DFT results

1. amorphous indium gallium oxide with an atomic In:Ga ratio of 1:2, 11 O atoms (those within 4 Å of the defect) at interstitial H (charge -1; as H on metal; nearest metals Ga at 1.8 Å, In at 2.0 Å, In at 2.1 Å, Ga at 3.0 Å and Ga at 3.6 Å): r²SCAN (remark: not checked against measurements; a learned potential made the glass; usually not the lowest form at this charge; without the cell's charged background, about 0.2 eV higher per unit of positive charge) average initial-state O 1s BE shift vs. the same atoms in the defect-free cell -0.04 eV
2. amorphous indium zinc oxide with an atomic In:Zn ratio of 2:1, 13 O atoms (those within 4 Å of the defect) at interstitial H (charge -1; as H on metal; nearest metals In at 1.8 Å, Zn at 2.2 Å, Zn at 2.5 Å, In at 2.7 Å and In at 3.0 Å): r²SCAN (remark: not checked against measurements; a learned potential made the glass; usually not the lowest form at this charge; includes a lasting rearrangement of the glass; without the cell's charged background, about 0.2 eV higher per unit of positive charge) average initial-state O 1s BE shift vs. the same atoms in the defect-free cell 0.01 eV
3. amorphous indium gallium oxide with an atomic In:Ga ratio of 1:1, 10 O atoms (those within 4 Å of the defect) at interstitial H (charge -1; as H on metal; nearest metals Ga at 1.7 Å, Ga at 2.0 Å, In at 3.1 Å, In at 3.1 Å and In at 3.3 Å): r²SCAN (remark: not checked against measurements; a learned potential made the glass; usually not the lowest form at this charge; without the cell's charged background, about 0.2 eV higher per unit of positive charge) average initial-state O 1s BE shift vs. the same atoms in the defect-free cell -0.19 eV
4. amorphous gallium zinc oxide with an atomic Ga:Zn ratio of 5:1, 15 non-hydroxyl O atoms (those within 4 Å of the defect) at interstitial H (charge +1; as a hydroxyl; nearest metals Ga at 2.4 Å, Ga at 2.5 Å, Ga at 2.5 Å, Zn at 3.0 Å and Ga at 3.1 Å): r²SCAN (remark: not checked against measurements; a learned potential made the glass; without the cell's charged background, about 0.2 eV higher per unit of positive charge) average initial-state O 1s BE shift vs. the same atoms in the defect-free cell 0.19 eV
5. amorphous In-Zn oxide (In:Zn = 1:1), 12 O atoms (those within 4 Å of the defect) at interstitial H (charge -1; as H on metal; nearest metals Zn at 1.6 Å, In at 2.0 Å, Zn at 2.4 Å, Zn at 2.7 Å and Zn at 3.1 Å): r²SCAN (remark: not checked against measurements; a learned potential made the glass; usually not the lowest form at this charge; includes a lasting rearrangement of the glass; without the cell's charged background, about 0.2 eV higher per unit of positive charge) average initial-state O 1s BE shift vs. the same atoms in the defect-free cell -0.16 eV
6. amorphous Ga-Zn oxide (Ga:Zn = 1:2), 11 O atoms (those within 4 Å of the defect) at an O vacancy (charge 0; the missing O was bonded to 2 Ga and 2 Zn; nearest metals Ga at 1.5 Å, Zn at 1.5 Å, Ga at 1.9 Å, Zn at 2.9 Å and Ga at 3.5 Å): r²SCAN (remark: not checked against measurements; a learned potential made the glass) average initial-state O 1s BE shift vs. the same atoms in the defect-free cell -0.02 eV